First-principles data

Ge(111) with every top Ge atom bearing a single F, etch step Cl2(g) → Cl (on a further Ge) + Cl (on a further Ge), with the surface's Ge-Ge and Ge-Ge parted, and Ge-F formed (the first reaction of Cl2 near the Ge-Ge back bond of (*Ge)GeF3; once the site has reacted with 2 F2), surface area of 1.25 nm² per cell
functional: r²SCAN+rVV10
remark: an adsorbed atom starts beneath the surface
ΔZPE of activation from the adsorbed state: -0.02 eV
zero-point correction to the apparent activation barrier, measured from the separated reactants: 0.00 eV
ΔZPE of adsorption before reaction: 0.02 eV

β-Si₃N₄ (0001) slab, Si-H coverage 6.0 nm⁻² and NH coverage 6.0 nm⁻², etch step (*N)2(*NH)SiH + HF(g) + NH3(g) → (*N)(*NH)SiHF + *NH + NH3(g) (HF breaking the Si-N back bond (to *N), with NH3 as the proton's relay), simulation cell of 1.50 nm²
functional: r²SCAN+rVV10
ZPE correction to Ea (adsorbed state → TS): -0.02 eV
ZPE(TS) − ZPE(separated reactants): 0.14 eV
zero-point contribution to the pre-reaction co-adsorption energy of the two molecules: 0.15 eV
ZPVE term in ΔEr (sep. reactants → sep. products): 0.12 eV